rhombohedral MoS2 by r2SCAN+rVV10 and r2SCAN → maximum e33 over all directions 0.53 C/m2, max. longitudinal piezo coefficient d 3.1 pC/N, maximum shear piezoelectric coefficient d 6.2 pC/N, hydrostatic piezoelectric strain coefficient (magnitude) 1.9 pC/N, maximum longitudinal piezoelectric voltage coefficient g33* 38.0 mV m/N, highest electromechanical coupling constant K² (thickness mode) 0.9 %
Sr7H12Br2 [P-6] by r²SCAN → maximum e33 over all directions 0.12 C/m2, max. longitudinal piezo coefficient d 2.3 pC/N, maximum shear piezoelectric coefficient d 4.6 pC/N, hydrostatic piezoelectric strain coefficient (magnitude) 0.0 pC/N, maximum longitudinal piezoelectric voltage coefficient g33* 26.9 mV m/N, highest electromechanical coupling constant K² (thickness mode) 0.2 %
RhF4 [Fdd2] by PBEsol+U → maximum e33 over all directions 0.23 C/m2, max. longitudinal piezo coefficient d 8.3 pC/N, maximum shear piezoelectric coefficient d 6.8 pC/N, hydrostatic piezoelectric strain coefficient (magnitude) 7.7 pC/N, maximum longitudinal piezoelectric voltage coefficient g33* 238 mV m/N, highest electromechanical coupling constant K² (thickness mode) 5.1 %
Au2SnS3 [Cmc21] by r2SCAN+rVV10 and r2SCAN → maximum e33 over all directions 0.15 C/m2, max. longitudinal piezo coefficient d 9.9 pC/N, maximum shear piezoelectric coefficient d 14.6 pC/N, hydrostatic piezoelectric strain coefficient (magnitude) 1.5 pC/N, maximum longitudinal piezoelectric voltage coefficient g33* 124 mV m/N, highest electromechanical coupling constant K² (thickness mode) 0.7 %
W3MoSe2S6 [P3m1] by r2SCAN+rVV10 and r2SCAN → maximum e33 over all directions 0.04 C/m2, max. longitudinal piezo coefficient d 0.2 pC/N, maximum shear piezoelectric coefficient d 0.5 pC/N, hydrostatic piezoelectric strain coefficient (magnitude) 0.1 pC/N, maximum longitudinal piezoelectric voltage coefficient g33* 1.9 mV m/N, highest electromechanical coupling constant K² (thickness mode) 0.0 %
HgCdTe2 [Cm] by r2SCAN+rVV10 and r2SCAN → maximum e33 over all directions 0.11 C/m2, max. longitudinal piezo coefficient d 2.9 pC/N, maximum shear piezoelectric coefficient d 5.0 pC/N, hydrostatic piezoelectric strain coefficient (magnitude) 0.0 pC/N, maximum longitudinal piezoelectric voltage coefficient g33* 19.5 mV m/N, highest electromechanical coupling constant K² (thickness mode) 0.1 %
Ba6Mn5O15 [R32] by r2SCAN+U and HSE06 → maximum e33 over all directions 0.25 C/m2, max. longitudinal piezo coefficient d 2.7 pC/N, maximum shear piezoelectric coefficient d 5.4 pC/N, hydrostatic piezoelectric strain coefficient (magnitude) 0.0 pC/N, maximum longitudinal piezoelectric voltage coefficient g33* 20.1 mV m/N, highest electromechanical coupling constant K² (thickness mode) 0.3 %
K4CuV5O15Cl [P4] by r2SCAN and HSE06 → maximum e33 over all directions 0.38 C/m2, max. longitudinal piezo coefficient d 12.8 pC/N, maximum shear piezoelectric coefficient d 10.2 pC/N, hydrostatic piezoelectric strain coefficient (magnitude) 10.5 pC/N, maximum longitudinal piezoelectric voltage coefficient g33* 206 mV m/N, highest electromechanical coupling constant K² (thickness mode) 7.1 %
MnTiO3 [R3c] by r2SCAN+U and HSE06 → maximum e33 over all directions 3.43 C/m2, max. longitudinal piezo coefficient d 23.0 pC/N, maximum shear piezoelectric coefficient d 44.1 pC/N, hydrostatic piezoelectric strain coefficient (magnitude) 12.1 pC/N, maximum longitudinal piezoelectric voltage coefficient g33* 68.4 mV m/N, highest electromechanical coupling constant K² (thickness mode) 17.3 %
BaSrCu2O4 [Amm2] by r2SCAN and HSE06 → maximum e33 over all directions 0.38 C/m2, max. longitudinal piezo coefficient d 11.4 pC/N, maximum shear piezoelectric coefficient d 31.0 pC/N, hydrostatic piezoelectric strain coefficient (magnitude) 0.1 pC/N, maximum longitudinal piezoelectric voltage coefficient g33* 91.3 mV m/N, highest electromechanical coupling constant K² (thickness mode) 1.2 %
La2Ag2O2TeSe [P4mm] by r²SCAN → maximum e33 over all directions 0.10 C/m2, max. longitudinal piezo coefficient d 1.6 pC/N, maximum shear piezoelectric coefficient d 2.6 pC/N, hydrostatic piezoelectric strain coefficient (magnitude) 0.8 pC/N, maximum longitudinal piezoelectric voltage coefficient g33* 10.6 mV m/N, highest electromechanical coupling constant K² (thickness mode) 0.1 %
La5Y11O24 [P1] by r²SCAN → maximum e33 over all directions 0.24 C/m2, max. longitudinal piezo coefficient d 1.3 pC/N, maximum shear piezoelectric coefficient d 1.3 pC/N, hydrostatic piezoelectric strain coefficient (magnitude) 0.8 pC/N, maximum longitudinal piezoelectric voltage coefficient g33* 9.9 mV m/N, highest electromechanical coupling constant K² (thickness mode) 0.2 %
Te2SeO7 [Pmn21] by r2SCAN+rVV10 and r2SCAN → maximum e33 over all directions 0.71 C/m2, max. longitudinal piezo coefficient d 10.3 pC/N, maximum shear piezoelectric coefficient d 13.1 pC/N, hydrostatic piezoelectric strain coefficient (magnitude) 18.7 pC/N, maximum longitudinal piezoelectric voltage coefficient g33* 71.9 mV m/N, highest electromechanical coupling constant K² (thickness mode) 6.3 %
CdZnSi2P4 [I-4] by r²SCAN → maximum e33 over all directions 0.03 C/m2, max. longitudinal piezo coefficient d 0.2 pC/N, maximum shear piezoelectric coefficient d 1.2 pC/N, hydrostatic piezoelectric strain coefficient (magnitude) 0.0 pC/N, maximum longitudinal piezoelectric voltage coefficient g33* 2.3 mV m/N, highest electromechanical coupling constant K² (thickness mode) 0.0 %
MgMnVF6 [P42nm] by r2SCAN+U and HSE06 → maximum e33 over all directions 0.08 C/m2, max. longitudinal piezo coefficient d 0.8 pC/N, maximum shear piezoelectric coefficient d 1.1 pC/N, hydrostatic piezoelectric strain coefficient (magnitude) 0.1 pC/N, maximum longitudinal piezoelectric voltage coefficient g33* 18.1 mV m/N, highest electromechanical coupling constant K² (thickness mode) 0.1 %
InAsS4 [I-4] by r2SCAN+rVV10 and r2SCAN → maximum e33 over all directions 0.14 C/m2, max. longitudinal piezo coefficient d 4.8 pC/N, maximum shear piezoelectric coefficient d 22.9 pC/N, hydrostatic piezoelectric strain coefficient (magnitude) 0.0 pC/N, maximum longitudinal piezoelectric voltage coefficient g33* 58.0 mV m/N, highest electromechanical coupling constant K² (thickness mode) 0.4 %
Ag2In2Te3S [C2] by r2SCAN+rVV10 and r2SCAN → maximum e33 over all directions 0.21 C/m2, max. longitudinal piezo coefficient d 4.9 pC/N, maximum shear piezoelectric coefficient d 10.3 pC/N, hydrostatic piezoelectric strain coefficient (magnitude) 2.2 pC/N, maximum longitudinal piezoelectric voltage coefficient g33* 45.4 mV m/N, highest electromechanical coupling constant K² (thickness mode) 0.6 %
LaTiNbO6 [C2] by r²SCAN → maximum e33 over all directions 0.14 C/m2, max. longitudinal piezo coefficient d 1.6 pC/N, maximum shear piezoelectric coefficient d 4.6 pC/N, hydrostatic piezoelectric strain coefficient (magnitude) 0.2 pC/N, maximum longitudinal piezoelectric voltage coefficient g33* 7.4 mV m/N, highest electromechanical coupling constant K² (thickness mode) 0.1 %
Cr2VS4 [Cm] by r2SCAN and HSE06 → maximum e33 over all directions 0.78 C/m2, max. longitudinal piezo coefficient d 5.5 pC/N, maximum shear piezoelectric coefficient d 7.6 pC/N, hydrostatic piezoelectric strain coefficient (magnitude) 1.7 pC/N, maximum longitudinal piezoelectric voltage coefficient g33* 41.6 mV m/N, highest electromechanical coupling constant K² (thickness mode) 2.3 %
ZnBeTe2 [R3m] by r2SCAN+rVV10 and r2SCAN → maximum e33 over all directions 0.16 C/m2, max. longitudinal piezo coefficient d 2.0 pC/N, maximum shear piezoelectric coefficient d 3.6 pC/N, hydrostatic piezoelectric strain coefficient (magnitude) 0.1 pC/N, maximum longitudinal piezoelectric voltage coefficient g33* 23.6 mV m/N, highest electromechanical coupling constant K² (thickness mode) 0.3 %
Ca4Bi6O13 [Amm2] by r²SCAN → maximum e33 over all directions 0.82 C/m2, max. longitudinal piezo coefficient d 11.2 pC/N, maximum shear piezoelectric coefficient d 20.7 pC/N, hydrostatic piezoelectric strain coefficient (magnitude) 7.5 pC/N, maximum longitudinal piezoelectric voltage coefficient g33* 74.2 mV m/N, highest electromechanical coupling constant K² (thickness mode) 4.4 %
HgBeTe2 [I-42d] by r2SCAN+rVV10 and r2SCAN → maximum e33 over all directions 0.07 C/m2, max. longitudinal piezo coefficient d 1.2 pC/N, maximum shear piezoelectric coefficient d 4.5 pC/N, hydrostatic piezoelectric strain coefficient (magnitude) 0.0 pC/N, maximum longitudinal piezoelectric voltage coefficient g33* 9.3 mV m/N, highest electromechanical coupling constant K² (thickness mode) 0.0 %
Ag3AuSe2 [R32] by r²SCAN → maximum e33 over all directions 0.21 C/m2, max. longitudinal piezo coefficient d 13.5 pC/N, maximum shear piezoelectric coefficient d 28.7 pC/N, hydrostatic piezoelectric strain coefficient (magnitude) 0.0 pC/N, maximum longitudinal piezoelectric voltage coefficient g33* 97.5 mV m/N, highest electromechanical coupling constant K² (thickness mode) 0.5 %
defect stannite ZnIn2Se4 [I-42m] by r2SCAN+rVV10 and r2SCAN → maximum e33 over all directions 0.26 C/m2, max. longitudinal piezo coefficient d 4.5 pC/N, maximum shear piezoelectric coefficient d 8.0 pC/N, hydrostatic piezoelectric strain coefficient (magnitude) 0.0 pC/N, maximum longitudinal piezoelectric voltage coefficient g33* 47.8 mV m/N, highest electromechanical coupling constant K² (thickness mode) 1.0 %
MgZrIrAl [F-43m] by r²SCAN → maximum e33 over all directions 1.48 C/m2, max. longitudinal piezo coefficient d 7.2 pC/N, maximum shear piezoelectric coefficient d 12.5 pC/N, hydrostatic piezoelectric strain coefficient (magnitude) 0.0 pC/N, maximum longitudinal piezoelectric voltage coefficient g33* 21.8 mV m/N, highest electromechanical coupling constant K² (thickness mode) 2.4 %
CdBeO2 [Pna21] by r²SCAN → maximum e33 over all directions 1.14 C/m2, max. longitudinal piezo coefficient d 7.6 pC/N, maximum shear piezoelectric coefficient d 12.4 pC/N, hydrostatic piezoelectric strain coefficient (magnitude) 0.3 pC/N, maximum longitudinal piezoelectric voltage coefficient g33* 68.6 mV m/N, highest electromechanical coupling constant K² (thickness mode) 4.6 %
Al2CO [Pna21] by r²SCAN → maximum e33 over all directions 1.46 C/m2, max. longitudinal piezo coefficient d 7.0 pC/N, maximum shear piezoelectric coefficient d 7.8 pC/N, hydrostatic piezoelectric strain coefficient (magnitude) 2.1 pC/N, maximum longitudinal piezoelectric voltage coefficient g33* 61.3 mV m/N, highest electromechanical coupling constant K² (thickness mode) 7.0 %
ullmannite-type BiIrTe by r²SCAN → maximum e33 over all directions 0.16 C/m2, max. longitudinal piezo coefficient d 1.2 pC/N, maximum shear piezoelectric coefficient d 2.1 pC/N, hydrostatic piezoelectric strain coefficient (magnitude) 0.0 pC/N, maximum longitudinal piezoelectric voltage coefficient g33* 4.4 mV m/N, highest electromechanical coupling constant K² (thickness mode) 0.0 %
Ge3P4 [P-43m] by r²SCAN → maximum e33 over all directions 0.31 C/m2, max. longitudinal piezo coefficient d 2.7 pC/N, maximum shear piezoelectric coefficient d 4.6 pC/N, hydrostatic piezoelectric strain coefficient (magnitude) 0.0 pC/N, maximum longitudinal piezoelectric voltage coefficient g33* 19.0 mV m/N, highest electromechanical coupling constant K² (thickness mode) 0.5 %
LaMoN3 [R3c] by r²SCAN → maximum e33 over all directions 5.95 C/m2, max. longitudinal piezo coefficient d 140 pC/N, maximum shear piezoelectric coefficient d 287 pC/N, hydrostatic piezoelectric strain coefficient (magnitude) 18.1 pC/N, maximum longitudinal piezoelectric voltage coefficient g33* 97.3 mV m/N, highest electromechanical coupling constant K² (thickness mode) 30.2 %
Zn3Se2S [Cc] by r²SCAN → maximum e33 over all directions 0.05 C/m2, max. longitudinal piezo coefficient d 0.5 pC/N, maximum shear piezoelectric coefficient d 1.0 pC/N, hydrostatic piezoelectric strain coefficient (magnitude) 0.0 pC/N, maximum longitudinal piezoelectric voltage coefficient g33* 6.6 mV m/N, highest electromechanical coupling constant K² (thickness mode) 0.0 %
51R-SiC by r²SCAN → maximum e33 over all directions 0.11 C/m2, max. longitudinal piezo coefficient d 0.2 pC/N, maximum shear piezoelectric coefficient d 0.2 pC/N, hydrostatic piezoelectric strain coefficient (magnitude) 0.1 pC/N, maximum longitudinal piezoelectric voltage coefficient g33* 2.2 mV m/N, highest electromechanical coupling constant K² (thickness mode) 0.0 %